Simulation summary

Q: What does PET-OMAD-S (machine-learned potential) give for a neutral Zn vacancy (next to 4 Hf and 4 Zn) in HfPdZn2 [F-43m] (32-atom cell, from the pure elements)?
A: The energy of formation is 0.62 eV.